Simulation summary

Crystal	Symmetry	Method	Result
Sc6Pt5Ag	Immm, no. 71	r2SCAN	average QTAIM atomic volume of Sc 10.3 Å3; average QTAIM atomic volume of Pt 26.4 Å3; average QTAIM atomic volume of Ag 22.0 Å3
Sr2TbRuO6	P21/c	r2SCAN	average QTAIM atomic volume of Sr 16.5 Å3; average QTAIM atomic volume of Tb 13.3 Å3; average QTAIM atomic volume of Ru 9.7 Å3; average QTAIM atomic volume of O 13.6 Å3
NaOCN	R3m, no. 160	r2SCAN	average QTAIM atomic volume of Na 8.6 Å3; average QTAIM atomic volume of C 6.9 Å3; average QTAIM atomic volume of O 19.3 Å3; average QTAIM atomic volume of N 20.9 Å3
USnCl6	P-31c	r²SCAN+U	average QTAIM atomic volume of U 19.2 Å3; average QTAIM atomic volume of Sn 22.3 Å3; average QTAIM atomic volume of Cl 33.5 Å3
Sc5TiAs6	C2/m, no. 12	r2SCAN	average QTAIM atomic volume of Sc 11.0 Å3; average QTAIM atomic volume of Ti 10.8 Å3; average QTAIM atomic volume of As 28.8 Å3
ZnTe6O13	R-3, no. 148	r2SCAN	average QTAIM atomic volume of Zn 9.2 Å3; average QTAIM atomic volume of Te 16.5 Å3; average QTAIM atomic volume of O 13.8 Å3
NaInI4	P21/c, no. 14	r²SCAN+rVV10	average QTAIM atomic volume of Na 10.2 Å3; average QTAIM atomic volume of In 21.7 Å3; average QTAIM atomic volume of I 53.1 Å3
MnRh14Ir	P4/mmm, no. 123	r2SCAN	average QTAIM atomic volume of Mn 9.8 Å3; average QTAIM atomic volume of Rh 13.9 Å3; average QTAIM atomic volume of Ir 15.3 Å3
Ba2MgFeO6	Fm-3m, no. 225	r²SCAN+U	average QTAIM atomic volume of Ba 20.4 Å3; average QTAIM atomic volume of Mg 4.7 Å3; average QTAIM atomic volume of Fe 6.2 Å3; average QTAIM atomic volume of O 12.5 Å3
Fr2PaF6	P-3m1, no. 164	r2SCAN	average QTAIM atomic volume of Fr 39.1 Å3; average QTAIM atomic volume of Pa 17.9 Å3; average QTAIM atomic volume of F 17.4 Å3
Nb6IrSn	Pm-3, no. 200	r2SCAN	average QTAIM atomic volume of Nb 16.1 Å3; average QTAIM atomic volume of Ir 24.0 Å3; average QTAIM atomic volume of Sn 21.9 Å3
CsPa2S5	Immm, no. 71	r²SCAN+rVV10	average QTAIM atomic volume of Cs 33.0 Å3; average QTAIM atomic volume of Pa 19.1 Å3; average QTAIM atomic volume of S 27.3 Å3